Calculated properties

With PW6B95-D3(BJ)//ωB97X-D3(BJ), we obtain for the gas-phase abstraction Ir(EtCp)(CO)2 + H → Ir(cyclo[C(CH2CH2)CHCHCHCH])(CO)2 + H2 (remark: the same calculation in ωB97M-V missed its lab check on transition metals' reaction enthalpies) a ΔH of reaction at 298 K of -9.8 kJ mol⁻¹.